{"formula": "θ-alumina", "sg": "C2/m", "case": "Taᵢ diffusion, +2 charge state, unpaired electrons: 1", "xc": "DFT-r2SCAN", "barrier to migration in the [0 0 1] direction [eV]": 1.66, "upper limit of the migration energy for three-dimensional diffusion [eV]": 2.65}
{"formula": "3C-silicon carbide", "case": "vacancy-assisted diffusion of substitutional As on Si sites, +1 charge state", "xc": "RPA+ on r²SCAN's orbitals", "remark": "In r2SCAN the search met a form with two or more host atoms on other elements' sites, 2.7 eV under the path's top; The program warned of excitonic_instability at the lowest form or on the highest hop, so an electronic state may not be the lowest; At the highest saddle the closed shell isn't the lowest electronic state; If the spin changes on the way, to 2 unpaired electrons, the barrier in r2SCAN could be as low as 5.59 eV; If the spin changes on the way, to 2 unpaired electrons, the barrier in HSE06 could be as low as 6.25 eV; r2SCAN's gap at that k-point is only 0.30 eV in one structure, and the RPA is unsure at small gaps; this method missed its lab check", "activation energy for 3D migration [eV]": 6.54}
{"formula": "zinc-blende boron nitride", "case": "Liᵢ diffusion, +1 charge state", "xc": "CCSD(T) embedded in RPA+", "remark": "this method missed its lab check", "activation energy for 3D migration [eV]": 1.84}
{"formula": "HfO2", "sg": "Pca21", "case": "S migration by the interstitial mechanism, polar orthorhombic, charge -2", "xc": "DFT-HSE06", "barrier to migration in the [0 0 1] direction [eV]": 1.15}